Relaxed structures from a DFT study of these cases:
- C on Si's site with added H near the interface of nitrided SiO2 on the polar faces of 4H-SiC
- C on Si's site near the interface of nitrided SiO2 on the polar faces of 4H-SiC

They can include metastable forms and reference structures, such as a clean host or a free molecule. Learned potentials proposed many of the starting structures, and made any amorphous part.

A periodic cell (C84H4N13O62Si121, net moment 1 μB), relaxed in r2SCAN:
284
Lattice="11.0972 0 0 -0.4268 11.089 0 -0.4669 -0.38 26.8402" pbc="T T T"
C 7.983 0.705 0.539
C 2.022 2.063 0.714
C 3.283 7.292 0.691
C 0.205 7.953 0.683
C 10.125 2.944 0.794
C 6.337 6.521 0.756
N 5.001 1.382 0.918
C 1.212 5.063 0.861
N 8.37 8.789 0.883
N 5.402 9.569 0.862
N 2.446 10.253 0.937
N 10.539 10.974 0.893
N 7.09 3.613 0.968
N 4.19 4.289 0.97
N 9.246 5.829 1.004
Si 7.1 10.011 1.25
Si 9.724 1.139 1.304
Si 6.677 1.907 1.346
Si 5.024 7.857 1.279
Si 1.991 8.554 1.327
Si 10.041 9.292 1.291
Si 1.572 0.327 1.356
Si 3.754 2.593 1.358
Si 0.76 3.337 1.422
Si 8.772 4.14 1.429
Si 5.838 4.782 1.434
Si 2.941 5.519 1.424
Si 8.045 7.08 1.404
Si 4.136 10.761 1.355
Si -0.162 6.254 1.463
C 1.574 0.382 3.243
C 9.677 1.137 3.207
C 6.705 1.861 3.238
C 4.989 7.777 3.196
C 1.989 8.499 3.223
C 10.12 9.242 3.204
C 7.124 10.032 3.181
C 4.139 10.737 3.242
C 3.71 2.597 3.254
C 0.742 3.34 3.287
C 8.826 4.093 3.296
C 5.851 4.833 3.301
C 2.879 5.568 3.292
C -0.123 6.291 3.314
C 7.975 7.061 3.278
Si 8.832 10.49 3.84
Si 6.273 0.144 3.873
Si 3.285 0.874 3.88
Si 0.294 1.61 3.873
Si 8.402 2.357 3.885
Si 5.423 3.094 3.896
Si 2.45 3.833 3.909
Si 10.542 4.566 3.919
Si 7.552 5.333 3.922
Si 4.579 6.067 3.905
Si 1.587 6.789 3.904
Si 9.685 7.541 3.903
Si 6.695 8.302 3.859
Si 3.706 9.01 3.858
Si 0.717 9.739 3.862
C 8.83 10.483 5.749
C 6.273 0.142 5.776
C 3.289 0.879 5.771
C 0.293 1.613 5.761
C 8.406 2.356 5.779
C 5.429 3.098 5.787
C 2.444 3.839 5.793
C 10.543 4.573 5.798
C 7.552 5.329 5.805
C 4.575 6.068 5.795
C 1.583 6.793 5.795
C 9.683 7.538 5.79
C 6.689 8.287 5.77
C 3.706 9.009 5.767
C 0.721 9.736 5.756
Si 1.577 0.374 6.362
Si 9.685 1.115 6.383
Si 6.703 1.863 6.415
Si 3.724 2.603 6.403
Si 0.731 3.338 6.398
Si 8.828 4.088 6.405
Si 5.846 4.828 6.423
Si 2.87 5.568 6.417
Si -0.132 6.306 6.409
Si 7.973 7.055 6.418
Si 4.988 7.79 6.417
Si 2.002 8.517 6.41
Si 10.113 9.26 6.399
Si 7.123 10.003 6.405
Si 4.138 10.736 6.402
C 1.58 0.368 8.222
C 9.688 1.11 8.263
C 6.704 1.865 8.31
C 3.729 2.607 8.284
C 0.732 3.337 8.278
C 8.823 4.093 8.28
C 5.839 4.827 8.316
C 2.87 5.569 8.3
C -0.135 6.309 8.29
C 7.975 7.054 8.315
C 4.984 7.788 8.312
C 1.999 8.519 8.308
C 10.115 9.263 8.293
C 7.119 10.001 8.304
C 4.134 10.736 8.3
Si -0.104 -0.099 8.896
Si 7.992 0.634 8.935
Si 4.992 1.371 8.941
Si 2.026 2.066 8.853
Si 10.093 2.841 8.864
Si 7.126 3.598 8.937
Si 1.158 5.087 8.895
Si 9.262 5.811 8.932
Si 6.263 6.556 8.947
Si 0.288 8.027 8.945
Si 8.411 8.785 8.941
Si 2.414 10.253 8.919
Si 4.131 4.327 8.951
Si 3.277 7.294 8.958
Si 5.406 9.508 8.951
C 2 1.895 10.716
C 10.084 2.843 10.717
C 0.065 -0.047 10.797
C 8.029 0.637 10.837
C 5.001 1.376 10.844
C 7.133 3.604 10.832
C 1.161 5.062 10.763
C 9.264 5.809 10.834
C 6.261 6.56 10.846
C 8.431 8.817 10.841
C 2.29 10.364 10.829
C 4.109 4.309 10.867
C 3.252 7.314 10.871
C 0.274 8.01 10.857
C 5.37 9.515 10.861
C 1.587 0.394 11.17
Si 0.738 3.261 11.168
Si 9.782 1.146 11.44
Si 6.716 1.877 11.449
Si 8.862 4.071 11.437
Si 7.992 7.067 11.441
Si 3.664 2.547 11.482
Si 5.847 4.82 11.48
Si 2.827 5.553 11.495
Si -0.124 6.266 11.486
Si 4.967 7.772 11.502
Si 1.942 8.563 11.498
Si 10.173 9.32 11.479
Si 7.109 10.019 11.464
Si 4.071 10.77 11.483
H 1.578 0.438 12.289
C 0.753 3.276 12.901
C 9.748 1.173 13.342
C 6.689 1.889 13.32
C 7.995 7.068 13.308
C 3.672 2.596 13.416
C 8.902 4.056 13.356
C 5.894 4.837 13.391
C 2.818 5.515 13.431
C -0.131 6.255 13.435
C 4.958 7.737 13.426
C 1.947 8.521 13.397
C 10.131 9.328 13.405
C 7.107 10.02 13.354
C 4.1 10.735 13.397
Si 8.419 2.36 13.924
Si 2.21 3.748 13.913
Si -0.372 4.392 13.891
Si 7.655 5.335 13.923
Si 6.255 0.171 13.966
Si 0.339 1.86 14.031
Si 5.427 3.133 14.001
Si 9.677 7.588 13.964
Si 6.693 8.273 13.981
Si 3.667 8.992 13.959
Si 8.816 10.56 13.952
C 1.555 0.45 14.083
Si 4.546 5.973 14.059
Si 1.555 6.736 14.092
Si 3.341 0.906 14.168
Si 0.703 9.736 14.198
C 0.71 3.389 15.226
O 7.929 5.447 15.543
H 6.71 8.264 15.462
O 8.436 2.193 15.567
O 3.473 8.913 15.585
O 8.601 10.734 15.595
N 6.358 0.421 15.713
O 4.548 5.688 15.701
N 9.507 7.755 15.684
O 3.737 1 15.763
N 5.437 3.131 15.765
N 1.618 6.749 15.88
N 0.735 9.351 15.918
Si 7.981 0.756 16.206
H 0.685 3.408 16.314
Si 2.142 8.372 16.343
Si 5.167 1.504 16.356
Si 8.973 6.3 16.438
Si 5.02 4.511 16.739
O 10.331 5.412 16.72
Si -0.636 8.722 16.762
Si 0.595 6.206 17.199
O 6.114 5.187 17.736
O 7.971 0.876 17.786
O 3.916 3.927 17.822
O 8.222 6.768 17.761
O 0.008 7.621 17.778
O 2.628 8.308 17.86
O 9.733 9.642 17.876
O 5.046 1.581 17.976
Si 6.874 6.36 18.54
O 1.154 5.605 18.624
O 5.963 7.692 18.693
O 0.302 0.62 18.811
Si 4.032 2.601 18.765
O 2.574 1.926 18.925
Si 10.015 10.461 19.237
Si 7.64 0.4 19.287
O 2.074 10.365 19.331
O 6.049 10.351 19.327
Si 2.489 8.805 19.377
Si 1.754 0.699 19.537
O 9.023 -0.21 19.822
Si 5.553 8.849 19.751
O 7.432 5.823 19.951
Si 0.684 6.345 20.036
O 3.966 8.781 20.025
O 7.404 1.748 20.145
O 10.142 6.211 20.131
O 1.449 7.798 20.12
O 4.598 2.86 20.247
O -0.37 9.796 20.572
Si 8.802 5.526 20.764
O 8.922 3.898 20.873
O 1.46 0.838 21.141
O 6.261 8.453 21.142
Si 7.913 2.716 21.352
O 1.187 5.615 21.4
Si 5.12 2.634 21.756
Si 0.227 10.675 21.823
O 6.545 3.392 21.92
O 5.424 1.083 22.145
O 8.57 6.144 22.229
O 7.613 10.428 22.172
O 8.649 1.844 22.505
Si 6.618 9.211 22.508
O 10.545 0.077 22.759
O 3.984 3.127 22.777
O 1.267 9.905 22.8
Si 8.987 0.339 23.003
Si 1.288 5.775 23.001
O 5.309 9.814 23.231
O 2.342 6.92 23.437
Si 5.279 0.242 23.521
Si 7.724 6.614 23.5
O 7.333 8.168 23.469
O 1.825 4.374 23.577
O 6.391 5.709 23.666
O -0.105 6.132 23.729
O 3.721 0.226 23.873
Si 3.182 3.667 24.059
Si 2.037 10.359 24.159
O 8.643 0.021 24.573
O 4.585 7.323 24.689
O 6.149 0.866 24.76
O 4.197 4.687 24.799
Si 5.294 5.869 24.831
O 8.629 6.533 24.817
Si 2.986 7.523 24.784
O 2.569 9.058 24.931
O 1.503 0.133 25.123
O 2.651 2.532 25.081
Si 10.123 6.054 25.092
O -0.057 2.161 25.204
O 8.265 2.374 25.344
Si 7.605 0.868 25.505
O 9.982 4.471 25.457
Si 1.419 1.653 25.681
Si 9.731 2.914 25.816
O 2.524 6.701 26.114
O -0.289 7.149 26.113
O 6.133 5.877 26.206
H 0.791 4.691 26.611

A periodic cell (C84H4N13O62Si121, charge +3), relaxed in r2SCAN:
284
Lattice="11.0972 0 0 -0.4268 11.089 0 -0.4669 -0.38 26.8402" pbc="T T T"
C 7.979 0.711 0.529
C 3.266 7.27 0.648
C 0.216 7.934 0.649
C 2.016 2.065 0.706
C 6.322 6.516 0.737
C 10.12 2.948 0.783
N 4.998 1.385 0.915
C 1.205 5.056 0.852
N 8.375 8.792 0.883
N 5.4 9.578 0.857
N 2.448 10.264 0.934
N 10.537 10.978 0.89
N 7.084 3.615 0.966
N 4.181 4.285 0.968
N 9.236 5.832 1.004
Si 7.101 10.026 1.227
Si 1.569 0.341 1.338
Si 9.714 1.148 1.282
Si 6.675 1.907 1.329
Si 3.745 2.59 1.341
Si 5.025 7.881 1.267
Si 1.994 8.587 1.318
Si 10.04 9.308 1.275
Si 4.138 10.775 1.342
Si 0.753 3.331 1.407
Si 8.766 4.137 1.413
Si 5.827 4.774 1.425
Si 2.932 5.501 1.415
Si -0.167 6.24 1.45
Si 8.046 7.088 1.395
C 1.574 0.382 3.236
C 9.677 1.137 3.195
C 6.703 1.862 3.232
C 3.707 2.597 3.247
C 4.982 7.775 3.18
C 1.994 8.495 3.205
C 10.123 9.236 3.193
C 7.122 10.032 3.171
C 4.14 10.739 3.236
C 0.738 3.34 3.28
C 8.822 4.093 3.289
C 5.846 4.832 3.296
C 2.874 5.566 3.286
C -0.128 6.291 3.305
C 7.966 7.06 3.273
Si 8.826 10.499 3.826
Si 6.271 0.151 3.865
Si 3.284 0.879 3.87
Si 0.288 1.615 3.859
Si 8.396 2.36 3.875
Si 5.416 3.094 3.89
Si 2.445 3.831 3.901
Si 10.537 4.563 3.908
Si 7.545 5.331 3.913
Si 4.572 6.066 3.896
Si 1.582 6.787 3.894
Si 9.682 7.54 3.894
Si 6.693 8.309 3.851
Si 3.707 9.022 3.854
Si 0.713 9.749 3.851
C 0.721 9.732 5.746
C 8.83 10.481 5.74
C 6.272 0.142 5.773
C 3.291 0.878 5.765
C 0.291 1.612 5.751
C 8.405 2.354 5.774
C 5.426 3.096 5.787
C 2.442 3.837 5.791
C 10.541 4.572 5.793
C 7.548 5.328 5.799
C 4.572 6.068 5.788
C 1.581 6.793 5.789
C 9.679 7.537 5.785
C 6.685 8.287 5.764
C 3.704 9.009 5.762
Si 1.579 0.374 6.335
Si 9.686 1.113 6.372
Si 6.704 1.861 6.412
Si 3.723 2.602 6.4
Si 0.731 3.336 6.387
Si 8.828 4.086 6.398
Si 5.844 4.826 6.42
Si 2.872 5.565 6.412
Si -0.132 6.301 6.404
Si 7.971 7.05 6.415
Si 4.989 7.784 6.415
Si 2.003 8.512 6.405
Si 10.112 9.256 6.391
Si 7.122 9.999 6.401
Si 4.14 10.733 6.396
C 1.578 0.37 8.199
C 9.687 1.11 8.262
C 6.703 1.866 8.307
C 3.72 2.605 8.296
C 0.727 3.338 8.279
C 8.818 4.095 8.274
C 5.834 4.827 8.314
C 2.868 5.571 8.297
C -0.139 6.31 8.284
C 7.972 7.056 8.311
C 4.981 7.788 8.309
C 1.997 8.52 8.314
C 10.115 9.264 8.296
C 7.118 10.002 8.301
C 4.132 10.738 8.304
Si 2.016 2.069 8.826
Si -0.104 -0.098 8.861
Si 7.99 0.63 8.938
Si 4.999 1.371 8.944
Si 10.084 2.845 8.86
Si 7.125 3.598 8.939
Si 1.16 5.091 8.894
Si 9.261 5.809 8.934
Si 0.287 8.019 8.948
Si 8.408 8.783 8.944
Si 2.415 10.253 8.885
Si 4.131 4.33 8.957
Si 6.263 6.553 8.951
Si 3.28 7.29 8.964
Si 5.409 9.502 8.955
C 1.98 1.833 10.746
C 10.073 2.849 10.71
C 0.124 -0.032 10.818
C 8.041 0.635 10.835
C 5.012 1.377 10.84
C 7.131 3.607 10.83
C 1.161 5.058 10.757
C 9.263 5.81 10.832
C 6.258 6.561 10.845
C 8.439 8.825 10.84
C 1.591 0.388 10.942
C 4.101 4.301 10.867
C 3.248 7.318 10.873
C 0.272 8 10.853
C 5.367 9.516 10.86
C 2.253 10.4 10.857
Si 0.711 3.272 11.168
Si 8.851 4.08 11.449
Si 9.781 1.167 11.453
Si 6.726 1.883 11.46
Si 3.687 2.539 11.501
Si 5.843 4.821 11.494
Si 2.822 5.552 11.509
Si -0.129 6.26 11.499
Si 7.99 7.07 11.452
Si 4.964 7.773 11.517
Si 1.926 8.549 11.513
Si 10.182 9.303 11.495
Si 7.11 10.021 11.477
Si 4.087 10.784 11.494
H 1.567 0.397 12.797
C 0.764 3.268 12.896
C 9.754 1.171 13.343
C 6.695 1.889 13.32
C 7.998 7.068 13.308
C 3.681 2.591 13.412
C 8.908 4.053 13.355
C 5.899 4.835 13.393
C 2.821 5.509 13.433
C -0.126 6.251 13.436
C 4.961 7.733 13.43
C 1.95 8.514 13.395
C 10.137 9.327 13.404
C 7.111 10.017 13.355
C 4.111 10.73 13.39
C 1.575 0.429 13.905
Si 8.418 2.361 13.94
Si 2.212 3.745 13.922
Si -0.367 4.392 13.901
Si 7.659 5.337 13.937
Si 6.26 0.172 13.982
Si 0.344 1.863 14.036
Si 5.432 3.134 14.023
Si 9.675 7.588 13.981
Si 6.694 8.272 13.997
Si 3.668 8.99 13.968
Si 8.814 10.559 13.965
Si 4.546 5.97 14.079
Si 1.557 6.735 14.112
Si 3.349 0.899 14.167
Si 0.707 9.729 14.22
C 0.714 3.369 15.225
O 7.938 5.447 15.543
H 6.708 8.266 15.476
O 8.437 2.188 15.572
O 3.467 8.928 15.584
O 8.596 10.738 15.595
N 6.35 0.424 15.714
O 4.546 5.68 15.705
N 9.504 7.761 15.686
O 3.718 0.993 15.754
N 5.426 3.126 15.77
N 1.627 6.758 15.88
N 0.735 9.363 15.922
Si 7.975 0.755 16.228
H 0.682 3.395 16.312
Si 5.148 1.498 16.371
Si 2.144 8.382 16.364
Si 8.98 6.299 16.452
O 10.348 5.414 16.692
Si 5.021 4.511 16.765
Si 10.457 8.729 16.776
Si 0.602 6.205 17.208
O 6.126 5.19 17.734
O 7.957 0.875 17.798
O 3.913 3.925 17.827
O 8.232 6.761 17.77
O 0.014 7.622 17.771
O 2.635 8.313 17.87
O 9.726 9.648 17.877
O 5.027 1.575 17.98
O 1.161 5.601 18.62
Si 6.881 6.361 18.557
O 5.972 7.692 18.695
O 0.31 0.61 18.812
Si 4.024 2.603 18.785
O 2.569 1.93 18.943
Si 10.017 10.461 19.247
Si 7.638 0.4 19.311
O 6.05 10.349 19.34
O 2.083 10.364 19.34
Si 2.497 8.805 19.396
Si 1.755 0.695 19.551
O 9.027 -0.206 19.831
Si 5.559 8.845 19.761
O 7.441 5.823 19.963
Si 0.695 6.337 20.04
O 3.973 8.77 20.037
O 10.155 6.205 20.134
O 1.454 7.79 20.122
O 7.406 1.751 20.159
O 4.611 2.873 20.252
O -0.368 9.782 20.572
Si 8.814 5.526 20.773
O 8.931 3.902 20.891
O 1.458 0.825 21.154
O 6.269 8.443 21.151
Si 7.924 2.719 21.365
O 1.208 5.596 21.395
Si 5.13 2.636 21.76
Si 0.226 10.658 21.826
O 6.555 3.387 21.943
O 5.409 1.079 22.143
O 8.59 6.157 22.239
O 7.597 10.44 22.179
O 8.666 1.846 22.517
Si 6.613 9.214 22.51
O 10.548 0.052 22.771
O 3.995 3.136 22.785
O 1.267 9.886 22.807
Si 8.994 0.336 22.999
Si 1.311 5.765 22.988
O 5.297 9.806 23.236
O 2.372 6.912 23.425
Si 5.268 0.236 23.514
Si 7.736 6.635 23.497
O 7.33 8.183 23.487
O 1.832 4.378 23.604
O 6.408 5.719 23.676
O -0.075 6.148 23.726
O 3.716 0.217 23.895
Si 3.194 3.665 24.063
Si 2.028 10.353 24.159
O 8.653 0.03 24.579
O 4.588 7.322 24.747
O 6.139 0.866 24.758
O 4.204 4.688 24.822
Si 5.303 5.864 24.825
O 8.646 6.558 24.824
Si 2.993 7.534 24.761
O 2.545 9.049 24.956
O 1.496 0.126 25.134
O 2.662 2.532 25.095
Si 10.132 6.053 25.06
O -0.056 2.169 25.199
O 8.253 2.392 25.346
Si 7.599 0.879 25.475
O 9.989 4.484 25.465
Si 1.42 1.654 25.659
Si 9.728 2.92 25.793
O 2.515 6.691 26.115
O -0.267 7.169 26.107
O 6.145 5.878 26.215
H 0.786 4.677 26.602

A periodic cell (C84H4N13O62Si121, charge -1), relaxed in r2SCAN:
284
Lattice="11.0972 0 0 -0.4268 11.089 0 -0.4669 -0.38 26.8402" pbc="T T T"
C 7.979 0.694 0.545
C 2.02 2.051 0.714
C 3.28 7.281 0.703
C 0.202 7.939 0.692
C 10.123 2.932 0.798
C 6.332 6.508 0.761
N 4.994 1.368 0.925
C 1.208 5.049 0.866
N 8.366 8.777 0.888
N 5.395 9.557 0.869
N 2.441 10.239 0.943
N 10.536 10.961 0.897
N 7.086 3.599 0.972
N 4.184 4.276 0.976
N 9.243 5.817 1.006
Si 9.722 1.126 1.314
Si 5.019 7.845 1.294
Si 1.986 8.542 1.344
Si 10.038 9.279 1.302
Si 7.094 9.997 1.262
Si 1.569 0.315 1.367
Si 6.67 1.894 1.357
Si 3.749 2.579 1.373
Si 0.757 3.324 1.433
Si 8.769 4.129 1.437
Si 5.833 4.767 1.444
Si 2.935 5.506 1.437
Si 8.04 7.067 1.41
Si 4.129 10.748 1.371
Si -0.165 6.24 1.474
C 9.674 1.125 3.212
C 6.697 1.846 3.243
C 4.983 7.764 3.206
C 1.984 8.488 3.236
C 10.117 9.227 3.21
C 7.117 10.02 3.186
C 1.569 0.369 3.252
C 3.701 2.581 3.265
C 0.738 3.323 3.296
C 8.824 4.08 3.299
C 5.845 4.817 3.306
C 2.872 5.554 3.302
C -0.125 6.274 3.321
C 7.969 7.046 3.278
C 4.131 10.724 3.255
Si 8.826 10.476 3.849
Si 6.265 0.13 3.889
Si 3.275 0.86 3.906
Si 0.292 1.594 3.893
Si 8.393 2.345 3.889
Si 5.413 3.079 3.91
Si 2.444 3.818 3.927
Si 10.541 4.547 3.935
Si 7.547 5.317 3.928
Si 4.574 6.053 3.916
Si 1.583 6.779 3.923
Si 9.68 7.522 3.907
Si 6.69 8.288 3.868
Si 3.7 8.998 3.878
Si 0.713 9.729 3.882
C 8.824 10.467 5.746
C 6.261 0.128 5.787
C 3.275 0.863 5.797
C 0.29 1.595 5.777
C 8.393 2.345 5.77
C 5.414 3.081 5.796
C 2.438 3.824 5.808
C 10.545 4.55 5.813
C 7.546 5.31 5.803
C 4.571 6.054 5.799
C 1.58 6.787 5.812
C 9.676 7.513 5.781
C 6.685 8.272 5.772
C 3.701 8.997 5.783
C 0.716 9.726 5.773
Si 1.564 0.358 6.418
Si 9.67 1.106 6.383
Si 6.694 1.851 6.423
Si 3.71 2.586 6.436
Si 0.733 3.312 6.434
Si 8.823 4.069 6.413
Si 5.84 4.811 6.429
Si 2.867 5.556 6.429
Si -0.137 6.289 6.421
Si 7.968 7.034 6.422
Si 4.985 7.776 6.427
Si 1.998 8.516 6.445
Si 10.103 9.232 6.401
Si 7.119 9.989 6.413
Si 4.125 10.723 6.435
C 9.659 1.111 8.233
C 1.541 0.345 8.291
C 6.693 1.856 8.305
C 3.71 2.587 8.317
C 0.743 3.307 8.322
C 8.82 4.076 8.28
C 5.835 4.808 8.313
C 2.871 5.558 8.303
C -0.137 6.29 8.292
C 7.967 7.026 8.308
C 4.983 7.771 8.314
C 1.999 8.524 8.349
C 10.1 9.216 8.263
C 7.116 9.986 8.301
C 4.117 10.725 8.333
Si 7.978 0.623 8.941
Si 10.086 2.816 8.869
Si 7.124 3.582 8.941
Si 1.159 5.073 8.902
Si 9.26 5.792 8.935
Si 6.26 6.534 8.948
Si 8.402 8.757 8.943
Si 10.469 10.947 8.921
Si 4.992 1.365 8.958
Si 2.024 2.013 8.96
Si 4.131 4.316 8.961
Si 3.276 7.284 8.967
Si 0.28 8.015 8.951
Si 5.408 9.493 8.955
Si 2.389 10.27 9.015
C 10.083 2.808 10.716
C 10.222 10.877 10.67
C 7.923 0.643 10.834
C 5 1.381 10.85
C 7.139 3.596 10.836
C 1.173 5.058 10.756
C 9.27 5.784 10.835
C 6.253 6.525 10.843
C 8.363 8.712 10.831
C 2.102 1.926 10.858
C 4.141 4.331 10.867
C 3.259 7.303 10.869
C 0.271 8.006 10.856
C 5.406 9.479 10.851
C 2.404 10.37 10.97
Si 0.749 3.248 11.157
H 0.951 0.199 11.335
Si 9.674 1.094 11.388
Si 8.877 4.047 11.437
Si 7.969 7.015 11.437
Si 10.065 9.27 11.421
Si 7.118 9.989 11.445
Si 6.689 1.877 11.452
Si 3.722 2.598 11.49
Si 5.862 4.813 11.484
Si 2.838 5.548 11.493
Si -0.114 6.256 11.484
Si 4.979 7.753 11.494
Si 1.958 8.56 11.495
Si 4.163 10.745 11.484
C 1.969 0.486 11.643
C 0.763 3.334 12.874
C 9.758 1.157 13.307
C 6.713 1.888 13.326
C 8.015 7.051 13.304
C 7.138 10.004 13.341
C 1.727 0.445 13.364
C 3.737 2.633 13.398
C 8.925 4.045 13.36
C 5.927 4.837 13.404
C 2.84 5.509 13.436
C -0.11 6.247 13.446
C 4.984 7.724 13.419
C 1.991 8.491 13.372
C 10.137 9.316 13.35
C 4.19 10.719 13.371
Si 0.412 1.81 13.831
Si 8.45 2.348 13.917
Si 2.241 3.733 13.897
Si -0.35 4.368 13.902
Si 7.689 5.329 13.929
Si 9.701 7.593 13.935
Si 3.711 8.996 13.925
Si 8.839 10.55 13.923
Si 6.298 0.159 13.957
Si 3.401 0.904 14.012
Si 5.462 3.136 14.006
Si 6.72 8.262 13.969
Si 0.752 9.776 13.992
Si 4.569 5.967 14.056
Si 1.584 6.745 14.075
C 0.767 3.264 15.187
O 7.982 5.458 15.549
H 6.727 8.252 15.452
O 3.688 0.978 15.649
O 8.442 2.188 15.563
O 3.511 8.968 15.552
O 8.595 10.731 15.572
N 6.348 0.411 15.71
O 4.569 5.684 15.705
N 9.527 7.798 15.654
N 5.426 3.111 15.774
N 0.748 9.487 15.775
N 1.651 6.838 15.859
Si 7.976 0.753 16.188
Si 5.106 1.47 16.307
H 0.75 3.226 16.277
Si 2.138 8.491 16.268
Si 9.017 6.344 16.421
Si 5.043 4.504 16.734
O 10.39 5.474 16.706
Si -0.605 8.823 16.663
Si 0.633 6.305 17.169
O 6.152 5.187 17.718
O 0.05 7.738 17.706
O 7.975 0.875 17.774
O 3.948 3.945 17.843
O 8.26 6.791 17.753
O 2.583 8.496 17.806
O 9.779 9.727 17.813
O 4.942 1.526 17.93
Si 6.908 6.367 18.512
O 1.178 5.703 18.602
O 5.991 7.695 18.677
O 0.311 0.672 18.828
Si 4.029 2.603 18.759
O 2.542 2.017 18.99
Si 10.035 10.49 19.206
Si 7.657 0.399 19.271
O 6.06 10.357 19.322
Si 2.487 8.888 19.35
O 2.111 10.458 19.417
Si 1.742 0.77 19.586
Si 5.562 8.852 19.726
O 9.033 -0.227 19.804
O 7.457 5.829 19.931
Si 0.701 6.41 20.019
O 3.972 8.787 19.971
O 7.437 1.748 20.135
O 10.158 6.244 20.121
O 1.456 7.866 20.092
O 4.655 2.826 20.227
O -0.353 9.819 20.546
Si 8.822 5.538 20.748
O 8.947 3.909 20.866
O 6.24 8.454 21.133
O 1.409 0.891 21.185
Si 7.944 2.719 21.34
O 1.204 5.679 21.384
Si 5.152 2.622 21.746
Si 0.217 10.679 21.823
O 6.574 3.386 21.917
O 5.455 1.074 22.148
O 8.577 6.146 22.218
O 7.589 10.437 22.16
O 8.68 1.84 22.493
Si 6.606 9.209 22.496
O 10.527 0.021 22.775
O 4.008 3.116 22.761
O 1.275 9.91 22.785
Si 8.976 0.328 23.001
Si 1.298 5.786 22.99
O 5.304 9.806 23.24
O 2.344 6.928 23.449
O 7.338 8.168 23.448
Si 5.284 0.238 23.525
O 1.844 4.372 23.521
Si 7.731 6.614 23.49
O 6.397 5.711 23.665
O -0.095 6.115 23.731
O 3.722 0.235 23.855
Si 3.189 3.661 24.034
Si 2.041 10.364 24.147
O 8.623 0.01 24.567
O 4.589 7.321 24.689
O 6.141 0.861 24.771
O 4.197 4.686 24.778
Si 5.296 5.866 24.83
O 8.639 6.536 24.804
Si 2.992 7.529 24.794
O 2.58 9.067 24.923
O 1.507 0.135 25.111
O 2.641 2.539 25.062
Si 10.127 6.044 25.095
O -0.058 2.156 25.205
O 8.265 2.361 25.345
Si 7.599 0.858 25.516
O 9.973 4.462 25.454
Si 1.42 1.652 25.681
Si 9.729 2.904 25.824
O 2.527 6.707 26.121
O -0.288 7.136 26.118
O 6.125 5.864 26.208
H 0.789 4.676 26.617
